Simulation summary

formula; method; remark; 0 K thermochemical threshold energy [eV]
gas-phase dissociative electron attachment e⁻ + GaMe2(iBu) → GaMe(iBu)⁻ + CH3; ωB97M-V//ωB97X-D3(BJ); not checked against measurements; 2.16